Calculated properties

Formula; Space group; System; Method; Remark; Result
InAlNSb; P3m1, no. 156; -; revTPSS; doubtful: it includes the strain energy of another functional's geometry; formation energy from the elements 0.05 eV per atom
MgGeSe3; -; sheet, on the lattice of CdGeSe3; r2SCAN; -; DOS near EF (about ±0.2 eV) 0.421 states/eV per atom
Li2SbPO6; R-3; -; vdW-DF-C09; -; volume per atom 9.1 Å3/atom
Ga5AlN4As2; P3m1, no. 156; -; HSE06; -; theoretical band gap 0.00 eV